Calculated properties

BaAl2As2 (space group #194) | r²SCAN+rVV10 | net magnetic moment: 0.00 μB per atom
BiFeO4 (space group #13) | r²SCAN+U | volume: 11.8 Å³ per atom
Cd3SnSF6 (space group #160) | r²SCAN+rVV10 | density: 6.04 g/cm³ | cohesive energy: 3.57 eV/atom
Zr5Bi3 (space group #193) | r²SCAN+rVV10 | formation energy: -0.43 eV per atom